We ran r2SCAN+rVV10 with HSE06 band edges on bismuth substituting for antimony (Bi_Sb) in ordered AlSb0.75As0.25 (space group P-43m, no. 215) (atomically ordered alloy, each species in equilibrium with its pure elemental phase) (remark: not checked against measurements) and found that its defect formation energy with EF halfway between the VBM and CBM is 0.60 eV and its defect charge state q (EF at midgap) is 0.00 e.

We ran HSE on niobium substituting for aluminum (Nb_Al) in ordered Sc0.125Al0.875N (space group Cm, no. 8) (ordered-alloy cell, site 2a, N coordination number 4, mean distance to these N atoms 1.91 Å, with elemental reference states as the atomic chemical potentials) (remark: a hybrid suits this metal reservoir poorly; not checked against measurements) and found that its defect formation energy with EF halfway between the VBM and CBM is 2.40 eV, its defect charge state q (EF at midgap) is 2 e, its defect formation energy at the valence band maximum (q = +2) is -2.95 eV, its defect formation energy at the valence band maximum (q = +1) is -0.12 eV, its defect formation energy at the valence band maximum (q = 0) is 3.38 eV and its defect formation energy at the valence band maximum (q = -1) is 8.11 eV.

We ran HSE on ruthenium substituting for indium (Ru_In) in ordered In0.25Al0.75As (space group P-43m, no. 215) (atomically ordered alloy, each species in equilibrium with its pure elemental phase) (remark: a hybrid suits this metal reservoir poorly; not checked against measurements) and found that its defect formation energy with EF halfway between the VBM and CBM is 2.10 eV, its defect charge state q (EF at midgap) is 0.00 e, its defect formation energy at the valence band maximum (q = +1) is 1.30 eV, its defect formation energy at the valence band maximum (q = 0) is 2.10 eV, its defect formation energy at the valence band maximum (q = -1) is 3.52 eV and its defect formation energy at the valence band maximum (q = -2) is 5.33 eV.

We ran rev-vdW-DF2 with HSE06 band edges on iridium substituting for magnesium (Ir_Mg) in magnesium aluminum oxide spinel (each chemical potential set to the energy per atom of the pure element) (remark: not checked against measurements) and found that its defect formation energy with EF halfway between the VBM and CBM is 9.37 eV and its defect charge state q (EF at midgap) is 0.00 e.

We ran rev-vdW-DF2 with HSE06 band edges on Se on C's site in B4C (space group Cm) (on the 2a site with 6 B neighbours at a mean 1.74 Å, with the pure elements as reservoirs) (remark: not converged with the cell's size; not checked against measurements) and found that its defect formation energy with EF halfway between the VBM and CBM is 5.76 eV and its defect charge state q (EF at midgap) is 0.00 e.

We ran r2SCAN+rVV10 with HSE06 band edges on tin substituting for bismuth (Sn_Bi) in rhombohedral bismuth triselenide (space group R-3m, no. 166) (each chemical potential set to the energy per atom of the pure element) (remark: not checked against measurements) and found that its defect formation energy with EF halfway between the VBM and CBM is 0.24 eV and its defect charge state q (EF at midgap) is 1 e.

We ran HSE on arsenic substituting for oxygen (As_O) in tetragonal rutile stannic oxide (each chemical potential set to the energy per atom of the pure element) (remark: an unsure finite-size correction; not checked against measurements) and found that its defect formation energy with EF halfway between the VBM and CBM is 3.16 eV, its defect charge state q (EF at midgap) is 5 e and its defect formation energy at the valence band maximum (q = +5) is -3.99 eV.

We ran rev-vdW-DF2 with HSE06 band edges on vanadium substituting for cadmium in ordered Mg0.75Cd0.25Te (space group P-43m, no. 215) (atomically ordered alloy, each species in equilibrium with its pure elemental phase) (remark: not checked against measurements) and found that its defect formation energy with EF halfway between the VBM and CBM is 1.56 eV and its defect charge state q (EF at midgap) is 1 e.

We ran r2SCAN with HSE06 band edges on scandium substituting for aluminum (Sc_Al) in ordered In0.25Al0.75P (space group P-43m, no. 215) (atomically ordered alloy, each species in equilibrium with its pure elemental phase) (remark: not checked against measurements) and found that its defect formation energy with EF halfway between the VBM and CBM is -0.47 eV and its defect charge state q (EF at midgap) is 0.00 e.

When scandium substituting for magnesium (Sc_Mg) in ordered Mg0.125Zn0.875Se (space group F-43m, no. 216) (atomically ordered alloy, each species in equilibrium with its pure elemental phase) is calculated with rev-vdW-DF2 with HSE06 band edges (remark: not checked against measurements), the defect formation energy with EF halfway between the VBM and CBM is -0.51 eV and the defect charge state q (EF at midgap) is 1 e.

We ran r2SCAN with HSE06 band edges on cobalt substituting for zinc (Co_Zn) in ordered Mg0.5Zn0.5O (space group Pmc21, no. 26) (atomically ordered alloy, each species in equilibrium with its pure elemental phase) (remark: not checked against measurements) and found that its defect formation energy with EF halfway between the VBM and CBM is 1.11 eV and its defect charge state q (EF at midgap) is 0.00 e.

When Ir on Pb's site in galena (PbS) (space group Fm-3m) (with the pure elements as reservoirs) is calculated with rev-vdW-DF2 with HSE06 band edges (remark: not checked against measurements), the defect formation energy with EF halfway between the VBM and CBM is 2.33 eV and the defect charge state q (EF at midgap) is 1 e.

We ran r2SCAN+rVV10 with HSE06 band edges on the potassium interstitial (K_i) in ordered Ga0.5Al0.5Sb (space group P-4m2, no. 115) (atomically ordered alloy, each species in equilibrium with its pure elemental phase) (remark: a lower state may be missing; not checked against measurements) and found that its defect formation energy with EF halfway between the VBM and CBM is 1.10 eV and its defect charge state q (EF at midgap) is 1 e.

When lithium substituting for scandium (Li_Sc) in cubic scandium(III) oxide (space group Ia-3, no. 206) (site 8a, first shell 6 × O at 2.12 Å on average, μi = μi(elemental)) is calculated with rev-vdW-DF2 with HSE06 band edges (remark: not checked against measurements), the defect formation energy with EF halfway between the VBM and CBM is 5.10 eV and the defect charge state q (EF at midgap) is -2 e.

We ran r2SCAN with HSE06 band edges on indium substituting for aluminum (In_Al) in rhombohedral lanthanum aluminum oxide (space group R-3c, no. 167) (each chemical potential set to the energy per atom of the pure element) (remark: not checked against measurements) and found that its defect formation energy with EF halfway between the VBM and CBM is 5.53 eV and its defect charge state q (EF at midgap) is 0.00 e.

We ran r2SCAN+rVV10 with HSE06 band edges on the fluorine interstitial (F_i) in stibnite antimony(III) sulfide (each chemical potential set to the energy per atom of the pure element) (remark: a lower state may be missing; not checked against measurements) and found that its defect formation energy with EF halfway between the VBM and CBM is -2.66 eV and its defect charge state q (EF at midgap) is -1 e.

When platinum substituting for germanium (Pt_Ge) in ordered GeSe0.25S0.75 (space group P-1, no. 2) (ordered alloy phase, 2i site with 2 S and 1 Se in the first coordination shell, ⟨d⟩ = 2.48 Å, atoms exchanged with pure-element reservoirs) is calculated with r2SCAN+rVV10 with HSE06 band edges (remark: not checked against measurements), the defect formation energy with EF halfway between the VBM and CBM is 0.67 eV and the defect charge state q (EF at midgap) is -2 e.

When calcium substituting for indium (Ca_In) in ordered In0.5Al0.5P (space group P-4m2, no. 115) (each chemical potential set to the energy per atom of the pure element) is calculated with r2SCAN with HSE06 band edges (remark: not checked against measurements), the defect formation energy with EF halfway between the VBM and CBM is -0.28 eV and the defect charge state q (EF at midgap) is -1 e.

We ran HSE on Zn on Pb's site in rock-salt PbSe (space group Fm-3m) (with the pure elements as reservoirs) (remark: not checked against measurements) and found that its defect formation energy with EF halfway between the VBM and CBM is 0.32 eV, its defect charge state q (EF at midgap) is 0.00 e and its defect formation energy at the valence band maximum (q = 0) is 0.32 eV.

We ran rev-vdW-DF2 with HSE06 band edges on interstitial Ni in 1T-HfS2 (space group P-3m1) (with the pure elements as reservoirs) (remark: a lower state may be missing; not checked against measurements) and found that its defect formation energy with EF halfway between the VBM and CBM is -0.24 eV and its defect charge state q (EF at midgap) is 0.00 e.

We ran r2SCAN with HSE06 band edges on the chlorine interstitial (Cl_i) in ordered Ga0.875Al0.125As (space group F-43m, no. 216) (atomically ordered alloy, each species in equilibrium with its pure elemental phase) (remark: a lower state may be missing; not checked against measurements) and found that its defect formation energy with EF halfway between the VBM and CBM is 1.73 eV and its defect charge state q (EF at midgap) is 1 e.

We ran HSE on selenium substituting for oxygen (Se_O) in wurtzite beryllia (space group P63mc, no. 186) (each chemical potential set to the energy per atom of the pure element) (remark: not checked against measurements) and found that its defect formation energy with EF halfway between the VBM and CBM is 8.54 eV, its defect charge state q (EF at midgap) is 0.00 e, its defect formation energy at the valence band maximum (q = +4) is 2.91 eV, its defect formation energy at the valence band maximum (q = +2) is 4.53 eV, its defect formation energy at the valence band maximum (q = +1) is 6.33 eV and its defect formation energy at the valence band maximum (q = 0) is 8.54 eV.

We ran HSE on the magnesium interstitial (Mg_i) in zirconium orthosilicate (space group I41/amd, no. 141) (each chemical potential set to the energy per atom of the pure element) (remark: a lower state may be missing; not checked against measurements) and found that its defect formation energy with EF halfway between the VBM and CBM is -0.40 eV, its defect charge state q (EF at midgap) is 2 e, its defect formation energy at the valence band maximum (q = +2) is -6.86 eV, its defect formation energy at the valence band maximum (q = +1) is -1.61 eV and its defect formation energy at the valence band maximum (q = 0) is 3.75 eV.

We ran r2SCAN with HSE06 band edges on gold substituting for yttrium (Au_Y) in YAl3N4 (space group Cm, no. 8) (atomically ordered alloy, each species in equilibrium with its pure elemental phase) (remark: not checked against measurements) and found that its defect formation energy with EF halfway between the VBM and CBM is 6.21 eV and its defect charge state q (EF at midgap) is -1 e.